Simulation summary

Task: estimate the PET-OMat-S (machine-learned potential) result for the (110) surface of WCr (space group Pm-3m) (4.2 Å film).
Answer: surface energy 3.05 J/m²

Q: What does N12-SX give for a (010) slab of HfLi2K2Se4 (space group C2/m) (6.0 Å film) (remark: doubtful: it includes the strain energy of another functional's geometry)?
A: The surface energy is 0.54 J/m².

Q: What does SevenNet-l3i5 (machine-learned potential) give for a (10-10) slab of OsScGe (space group P-62m) (12.0 Å film)?
A: The surface energy is 1.49 J/m².

Q: What does GGA-PBEsol give for the (001) surface of WMo2Si6 (space group Fmmm) (13.6 Å film)?
A: The surface energy is 2.44 J/m².

Task: estimate the r²SCAN result for a (100) slab of CuIr2O6 (space group P4_2/mnm) (4.5 Å film).
Answer: surface energy 1.69 J/m²

Task: estimate the r2SCAN+rVV10 result for the (100) surface of YIr3 (space group C2/m) (4.3 Å film).
Answer: surface energy 2.41 J/m²

Q: What does r²SCAN give for a (100) slab of LiKS (space group P4/nmm) (17.1 Å film)?
A: The surface energy is 0.48 J/m².

Q: What does GGA-PBEsol give for a (10-10) slab of Al3ZnTi2 (space group P6_3/mmc) (13.3 Å film)?
A: The surface energy is 1.80 J/m².

Q: What does GGA-PBEsol give for a (010) slab of Bi3Ni (space group Pnma) (8.2 Å film)?
A: The surface energy is 0.62 J/m².

Task: estimate the GGA-PBEsol result for a (110) slab of PdRhTi4 (space group P4/mmm) (8.6 Å film).
Answer: surface energy 2.25 J/m²

Q: What does GGA-PBEsol give for the (110) surface of W2Rh3Zn (space group P4/mmm) (7.8 Å film)?
A: The surface energy is 2.99 J/m².

Q: What does GAM give for a (101) slab of AuNiBaP (space group P4/nmm) (11.0 Å film) (remark: doubtful: it includes the strain energy of another functional's geometry)?
A: The surface energy is 0.47 J/m².

Q: What does GGA-PBEsol give for a (100) slab of Pd2GeSi (space group P2_1) (4.9 Å film)?
A: The surface energy is 0.79 J/m².

Task: estimate the HSE result for the (010) surface of Ca2AuGa (space group Amm2) (4.1 Å film) (remark: doubtful: it includes the strain energy of another functional's geometry).
Answer: surface energy 0.66 J/m²

Q: What does SevenNet-0 (machine-learned potential) give for the (110) surface of Ti2TaMn3 (space group P4/mmm) (6.3 Å film)?
A: The surface energy is 2.64 J/m².

Q: What does PET-MAD-S 1.6 (machine-learned potential) give for a (311) slab of L12 SnPt3 (4.8 Å film)?
A: The surface energy is 1.52 J/m².

Task: estimate the GGA-PBEsol result for a (010) slab of Sr4SbBr5 (space group C2/m) (6.9 Å film).
Answer: surface energy 0.43 J/m²

Q: What does GGA-PBEsol give for a (110) slab of NbTiSi4 (space group C2/m) (10.2 Å film)?
A: The surface energy is 1.93 J/m².

Q: What does PET-OMat-S (machine-learned potential) give for a (110) slab of Ga2Co3 (space group P4/mmm) (5.9 Å film)?
A: The surface energy is 1.51 J/m².

Q: What does HSEsol give for a (0001) slab of Ru3Nb (space group P6_3/mmc) (6.5 Å film) (remark: doubtful: it includes the strain energy of another functional's geometry)?
A: The surface energy is 2.69 J/m².

Q: What does MS1 give for a (110) slab of Zn2CuTa (space group P4/mmm) (7.9 Å film) (remark: doubtful: it includes the strain energy of another functional's geometry)?
A: The surface energy is 1.89 J/m².

Task: estimate the r²SCAN result for a (001) slab of InZn2La (space group Pmma) (23.0 Å film).
Answer: surface energy 0.62 J/m²

Task: estimate the GGA-PBEsol result for a (11-20) slab of SrBaF2 (space group R-3m) (8.8 Å film).
Answer: surface energy 0.38 J/m²

Q: What does r2SCAN+SOC give for a (100) slab of SnAgBa (space group P4/nmm) (12.2 Å film)?
A: The surface energy is 0.59 J/m².